DFT results

Sr6Bi2NSe (P21/c) / r2SCAN+rVV10 / principal component of the electric field gradient at the bismuth site 10.5 ×10²¹ V/m² / quadrupole asymmetry parameter for bismuth 0.91 / abs(C_Q) for Bi 107 MHz / Bi NQR frequency ν_NQR (highest line) 16.5 MHz / principal component of the electric field gradient at the nitrogen site -0.60 ×10²¹ V/m² / quadrupole asymmetry parameter for nitrogen 0.70
BaAcO2Br (I4mm) / r2SCAN with spin–orbit coupling / valence-band spin splitting 20 meV / conduction-band spin splitting 5 meV / spin-splitting coefficient α_CB 0.25 eV Å
PtRu5Y6 (Immm) / r²SCAN / Re(ε) at 633 nm -3.9 / imaginary dielectric function ε_2(633 nm) 11
Ba3Ge4In2 (C2/m) / r²SCAN / distance between nearest germanium atoms 2.53 Å / shortest In–Ge distance 2.72 Å / shortest Ba–Ge distance 3.33 Å
ErPt (Pnma) / r²SCAN (remark: metallic, and in good metals electrons carry most of the heat) / K/μ 3.17 / longitudinal sound velocity v_L 3.44 km s⁻¹ / transverse speed of sound 1.62 km s⁻¹ / mean sound velocity v_m 1.82 km s⁻¹ / θ_D 196 K / theoretical minimum κ_L 0.48 W m⁻¹ K⁻¹
O13Re2S2 (Pbcm) / r2SCAN+rVV10 / electron effective mass m* (in-plane) 3.8 m₀ / DOS effective mass m_d* of the conduction band 11 m₀ / effective density of states in the conduction band at 300 K 8.7e+20 cm⁻³ / energy separation to the next conduction band 0.00 eV / hole eff. mass 19 m₀ / in-plane effective mass of holes 14 m₀
IrK2O4Rb2 (C2/m) / r²SCAN / energy above hull (E_hull) 0.0 meV atom⁻¹ / crystal binding energy relative to isolated atoms 3.78 eV/atom / calculated density 4.67 g cm⁻³ / formation energy with SOC -1.374 eV/atom
Sr2NF (R3m) / HSE / calculated minimum direct band gap 2.57 eV / calculated electronic band gap E_g with SOC included 2.44 eV
Ta9O21(AsO4) (I-4) / r²SCAN / effective mass of conduction electrons within the a–b plane 0.85 m₀ / electron effective mass along the c axis 2.1 m₀
AsSSi (P-1) / r2SCAN+rVV10 / electron effective mass m* (in-plane) 0.48 m₀ / DOS effective mass m_d* of the conduction band 1.4 m₀ / effective density of states in the conduction band at 300 K 4.1e+19 cm⁻³ / energy separation to the next conduction band 0.37 eV / hole eff. mass 1.2 m₀ / in-plane effective mass of holes 1.6 m₀
C26H20N2S6 (P-1) / r2SCAN+rVV10 / calculated minimum direct band gap 0.65 eV
C7H7AgO3S (P2_1/c) / r2SCAN+rVV10 / electron effective mass along the c axis 0.90 m₀ / electron m* (∥ b) 1.0 m₀ / conduction-band effective mass along the bc-plane normal 11 m₀
Te2Ti6V (P-62m) / r²SCAN / 3d orbital population per Ti atom (occupied states) 3.0 / centre of gravity of the occupied Ti 3d states with respect to the Fermi energy -1.46 eV / 3d orbital population per V atom (occupied states) 4.0 / centre of gravity of the occupied V 3d states with respect to the Fermi energy -1.52 eV / 5s orbital population per Te atom (occupied states) 1.6 / centre of gravity of the occupied Te 5s states with respect to the Fermi energy -13.33 eV
SCBO (I-42m) / r2SCAN+U / max. atomic-sphere spin moment m_s 0.68 μ_B / average spin splitting in the highest 1 eV of occupied states 0.043 eV / splitting between spin-up and spin-down bands averaged over the bottom 1 eV of empty states 0.018 eV / energy change from the most favourable altermagnetic order to the most favourable competing order 0.1 meV per magnetic atom
KNNa (C2/m) / r2SCAN+rVV10 / abs(C_Q) for Na 0.583 MHz / Na NQR frequency ν_NQR (highest line) 0.308 MHz / principal component of the electric field gradient at the nitrogen site 3.73 ×10²¹ V/m² / quadrupole asymmetry parameter for nitrogen 0.52 / abs(C_Q) for N 1.84 MHz / N NQR frequency ν_NQR (highest line) 1.62 MHz
GdO7SbScY (Imma) / r²SCAN / 5d orbital population per Gd atom (occupied states) 1.1 / DOS-weighted average of E − E_VBM over occupied Gd 5d states -2.65 eV / 4f orbital population per Gd atom (occupied states) 7.1 / DOS-weighted average of E − E_VBM over occupied Gd 4f states -2.65 eV / 4d orbital population per Y atom (occupied states) 1.1 / DOS-weighted average of E − E_VBM over occupied Y 4d states -2.94 eV
Hf2ScTiZr4 (P4/mmm) / r²SCAN / Re(ε) at 633 nm -6.0 / imaginary dielectric function ε_2(633 nm) 17
Fe3PdRh2 (P4/mmm) / r²SCAN / shear modulus μ 65.1 GPa / Young's modulus (Y) 176 GPa / Poisson's ratio 0.35 / calculated density 9.75 g cm⁻³ / bulk modulus 195 GPa / universal anisotropy factor A_U 1.5
Ag2BaBr8Th (P-1) / r2SCAN+rVV10 / average net Bader charge per Ag atom 0.48 e / average net Bader charge per Ba atom 1.59 e / average net Bader charge per Th atom 2.45 e / average net Bader charge per Br atom -0.63 e
Hf2SnN (R3m) / r²SCAN / ħω_p (intraband, unscreened) 5.29 eV / lowest bare plasma energy over all polarisations 3.24 eV / lowest plasmon frequency 16.87 eV / solar energy absorption of an opaque layer 41 % / visible light transmission (VLT) through a 10 nm film 26 % / width of the hyperbolic region 0.00 eV
InZn4 (Cmcm) / r²SCAN / interband imaginary permittivity ε″ at 0.5 eV 164 / interband imaginary permittivity ε″ at 0.75 eV 63 / interband imaginary permittivity ε″ at 1 eV 51 / interband imaginary permittivity ε″ at 1.25 eV 52 / interband imaginary permittivity ε″ at 1.5 eV 38 / interband imaginary permittivity ε″ at 2 eV 25
CuSeS (Pmn21) / r²SCAN / average interband contribution to Im(ε) in the 800–2500 nm range 11
As2CuMgO7 (P2_1/c) / r2SCAN+U / energy above hull (E_hull) 2 meV atom⁻¹ / calculated density 4.40 g cm⁻³
AuCa6IrSr2 (Fm-3m) / r²SCAN / enthalpy of formation -0.30 eV/atom
As2F8Zn (C2/c) / r2SCAN with spin–orbit coupling / valence-band spin splitting 0.00 meV / linear-in-k valence-band spin-splitting parameter 0.00 eV Å / conduction-band spin splitting 0.00 meV / spin-splitting coefficient α_CB 0.00 eV Å
KCe3S6 (P21/m) / r2SCAN+rVV10 / current spin polarization 26 %
C25H31O2Rh (P1) / r2SCAN with spin–orbit coupling / valence-band spin splitting 14 meV / conduction-band spin splitting 0.00 meV
NaO4ScZr (Pmc2_1) / r²SCAN / m_e* 2.00 m₀
Ca8RhAu2 (C2/m) / r²SCAN / shear modulus μ 9.9 GPa / Young's modulus (Y) 26.2 GPa / Poisson's ratio 0.32 / calculated density 3.77 g cm⁻³ / bulk modulus 23.0 GPa / universal anisotropy factor A_U 1.8
Eu2MnSbO7 (Imma) / HSE / calculated minimum direct band gap 0.79 eV
O6Rb3ScY2 (C2/m) / r²SCAN / r2SCAN gap without SOC 4.02 eV
Fe4MoNi (F-43m) / r²SCAN / average net Bader charge per Mo atom 0.55 e / average net Bader charge per Fe atom -0.09 e / average net Bader charge per Ni atom -0.20 e